[r2SCAN+rVV10] amorphous Ta2O5 with 4.7 OH per nm², C atom (in C4H13N2OTi; bonded to 3 H and N; C-N 1.44 Å; one of 2 alike) of the adsorbed product of the step O-Ti(NMe2)3* + H2O → O-Ti(NMe2)2(OH)* + HNMe2 (earlier: Ti(NMe2)4 binds at O-H and loses NMe2 as HNMe2), coverage 0.79 per nm² (remark: one small patch, and a learned potential made the glass; the surface is metastable, as it has a lower form; the product may have lower forms): shortest C-H bond distance = 1.09 Å, maximum bond distance r_max(C–H) = 1.10 Å, z − z(top heavy atom of the adsorbate-free surface) = 1.4 Å
[r2SCAN+rVV10] bare Ir(111), C atom (bonded to 3 H and N; C-N 1.44 Å) of intact adsorbed Al(NMe2)3, coverage 0.98 per nm²: shortest C-H bond distance = 1.09 Å, maximum bond distance r_max(C–H) = 1.10 Å, z − z(top heavy atom of the adsorbate-free surface) = 3.7 Å
[r2SCAN+rVV10] hydroxylated hexagonal La2O3(0001) (10.0 OH/nm²), C atom (in C2H5Zn; bonded to 2 H, C and Zn) of the adsorbed product of the step O-H* + ZnEt2 → O-ZnEt* + C2H6, coverage 0.83 per nm² (remark: one of several forms of this termination; the surface is metastable, as it has a lower form; the product may have lower forms): shortest C-H bond distance = 1.09 Å, maximum bond distance r_max(C–H) = 1.10 Å, interatomic distance between bonded C atoms = 1.54 Å, length of the C–Zn bond = 1.97 Å, z − z(top heavy atom of the adsorbate-free surface) = 2.9 Å
[r2SCAN+rVV10] clean (111) surface of copper, C atom (bonded to 2 H and 2 C; one of 2 alike) of intact adsorbed 3-hexyne, coverage 0.67 per nm²: shortest C-H bond distance = 1.09 Å, maximum bond distance r_max(C–H) = 1.10 Å, minimum C–C bond length = 1.52 Å, largest bond length d(C–C) = 1.53 Å, z − z(top heavy atom of the adsorbate-free surface) = 2.8 Å
[r2SCAN+rVV10] distorted, bare (100) slab of cubic TaN, C atom (bonded to 3 H and N; one of 6 alike) of intact adsorbed ZrCp(NMe2)3, coverage 0.65 per nm² (remark: the thin slab distorts; the surface is metastable, as it has a lower form): shortest C-H bond distance = 1.09 Å, maximum bond distance r_max(C–H) = 1.10 Å, length of the C–N bond = 1.47 Å, z − z(top heavy atom of the adsorbate-free surface) = 2.2 Å
[r2SCAN+rVV10] clean (110) surface of tungsten, C atom (bonded to 3 H and N; one of 9 alike) of intact adsorbed Ta(NMe2)5, coverage 0.88 per nm² (remark: partly dissociated, with a bond stretched by over 18%; at best metastable, as a reacted form is lower): shortest C-H bond distance = 1.09 Å, maximum bond distance r_max(C–H) = 1.11 Å, length of the C–N bond = 1.46 Å, z − z(top heavy atom of the adsorbate-free surface) = 2.8 Å
[r2SCAN+rVV10] clean (111)-oriented Cu2O surface, C atom (bonded to 3 H and N; one of 6 alike) of intact adsorbed HfCp(NMe2)3, coverage 0.81 per nm² (remark: another termination may be more stable; the surface is metastable, as it has a lower form; partly dissociated, with a bond stretched by over 18%): shortest C-H bond distance = 1.09 Å, maximum bond distance r_max(C–H) = 1.10 Å, length of the C–N bond = 1.48 Å, z − z(top heavy atom of the adsorbate-free surface) = 1.7 Å
[r2SCAN+rVV10] β-Si3N4(0001) (6.0 NH2/nm², 6.0 NH/nm²), C atom (in a molecule with no bond to the surface; bonded to 2 H, N and C; one of 8 alike) of intact adsorbed Hf(NEt2)4, coverage 0.67 per nm²: shortest C-H bond distance = 1.09 Å, maximum bond distance r_max(C–H) = 1.10 Å, length of the C–N bond = 1.46 Å, interatomic distance between bonded C atoms = 1.53 Å, z − z(top heavy atom of the adsorbate-free surface) = 2.6 Å
[r2SCAN+rVV10] bare Ru(0001), C atom (in CH3; bonded to 3 H, and to 3 Ru of the surface; one of 3 alike) of the adsorbed product of the step AlMe2* → AlMe* + Me* (earlier: AlMe3 monomer dissociates at its bond to Me), coverage 0.99 per nm² (remark: one Me had left the Al atom beforehand, which the equation doesn't show; the product may have lower forms): shortest C-H bond distance = 1.11 Å, maximum bond distance r_max(C–H) = 1.12 Å, minimum C–Ru bond distance to the substrate = 2.29 Å, distance from C to the farthest surface Ru atom bonded to it = 2.30 Å, z − z(top heavy atom of the adsorbate-free surface) = 1.7 Å
[r2SCAN+rVV10] amorphous HfO2 with a surface OH density of 6.7 nm⁻², C atom (bonded to 2 H, and to O and 2 Hf of the surface) of intact adsorbed CH2, coverage 0.84 per nm² (remark: one small patch, and a learned potential made the glass; at best metastable, as a reacted form is lower; a bond of the surface opens): shortest C-H bond distance = 1.10 Å, maximum bond distance r_max(C–H) = 1.11 Å, C–O(surf) bond length = 1.44 Å, minimum C–Hf bond distance to the substrate = 2.35 Å, distance from C to the farthest surface Hf atom bonded to it = 2.54 Å, z − z(top heavy atom of the adsorbate-free surface) = -2.0 Å
[r2SCAN+rVV10] AlN(0001), with three F for every four top Al atoms, C atom (in C2H6In; bonded to 3 H and In, and to Al of the surface) of reacted InMe3 (split into C2H6In (on Al and F) and CH3 (on Al)), coverage 1.00 per nm² (remark: the slab has an unscreened polarization field; other products may be lower): shortest C-H bond distance = 1.09 Å, maximum bond distance r_max(C–H) = 1.10 Å, length of the C–In bond = 2.15 Å, C–Al(surf) bond length = 2.35 Å, z − z(top heavy atom of the adsorbate-free surface) = 0.5 Å
[r2SCAN+rVV10] bare amorphous Al2O3 substrate, C atom (in C2H5Zn; bonded to 3 H and C) of reacted ZnEt2 (split into C2H5Zn (on O) and C2H5 (on Al)), coverage 0.90 per nm² (remark: one small patch, and a learned potential made the glass; other products may be lower): shortest C-H bond distance = 1.09 Å, maximum bond distance r_max(C–H) = 1.10 Å, interatomic distance between bonded C atoms = 1.54 Å, z − z(top heavy atom of the adsorbate-free surface) = 2.0 Å
[r2SCAN+rVV10] clean (110)-oriented InAs surface, C atom (in C6H18HfN3; bonded to 3 H and N; one of 6 alike) of the adsorbed product of the step Hf(NMe2)4 → Hf(NMe2)3* + NMe2*, coverage 0.64 per nm² (remark: the product may have lower forms): shortest C-H bond distance = 1.09 Å, maximum bond distance r_max(C–H) = 1.10 Å, length of the C–N bond = 1.45 Å, z − z(top heavy atom of the adsorbate-free surface) = 3.0 Å
[r2SCAN+rVV10] bare diamond(100), with symmetric dimers (2×1), C atom (in CH2AlCl; bonded to 2 H and Al, and to C of the surface) of reacted AlMe2Cl (split into CH2AlCl (on C), CH3 (on C) and H (on C)), coverage 0.99 per nm² (remark: other products may be lower): shortest C-H bond distance = 1.09 Å, maximum bond distance r_max(C–H) = 1.10 Å, length of the C–Al bond = 1.96 Å, length of the C–C bond to the surface = 1.54 Å, z − z(top heavy atom of the adsorbate-free surface) = 1.6 Å
[r2SCAN+rVV10] pristine p(2×2)-reconstructed Ge(100) with buckled dimers, C atom (in C6H18N3Zr; bonded to 3 H and N; C-N 1.45 Å; one of 5 alike) of the adsorbed product of the step Zr(NMe2)4 → Zr(NMe2)3* + NMe2*, coverage 0.78 per nm² (remark: the product may have lower forms): shortest C-H bond distance = 1.09 Å, maximum bond distance r_max(C–H) = 1.10 Å, z − z(top heavy atom of the adsorbate-free surface) = 4.5 Å
[r2SCAN+rVV10] hydroxylated wurtzite ZnO(10-10) slab with surface densities of 3.0 terminal OH, 3.0 bridging OH and 3.0 H2O per nm², C atom (in C9H24HfN3; bonded to 3 H and N; 1.7 Å above the adsorbate-free surface's top heavy atom; one of 2 alike) of the adsorbed product of the step O-H* + Hf(NEtMe)4 → O-Hf(NEtMe)3* + HNEtMe, coverage 0.75 per nm² (remark: the product may have lower forms): shortest C-H bond distance = 1.09 Å, maximum bond distance r_max(C–H) = 1.10 Å, length of the C–N bond = 1.45 Å
[r2SCAN+rVV10] zinc-blende ZnS(110), with one H2S for each top Zn, a third of them split into SH and H, C atom (in C2H5Zn; bonded to 2 H, C and Zn) of the adsorbed product of the step S-H* + ZnEt2 → S-ZnEt* + C2H6, coverage 0.82 per nm² (remark: the surface is metastable, as it has a lower form; the product may have lower forms): shortest C-H bond distance = 1.09 Å, maximum bond distance r_max(C–H) = 1.10 Å, interatomic distance between bonded C atoms = 1.53 Å, length of the C–Zn bond = 1.97 Å, z − z(top heavy atom of the adsorbate-free surface) = 1.8 Å
[r2SCAN+rVV10] Cl/Si(100)-(2×1) (1 ML, one Cl per dimer atom), C atom (in C4H12O4Ti; bonded to 3 H and O; one of 4 alike) of reacted Ti(OMe)4 (turned into C4H12ClO4Ti (with Cl from the slab, on Si)), coverage 0.85 per nm² (remark: other products may be lower): shortest C-H bond distance = 1.09 Å, maximum bond distance r_max(C–H) = 1.10 Å, length of the C–O bond = 1.40 Å, z − z(top heavy atom of the adsorbate-free surface) = 2.9 Å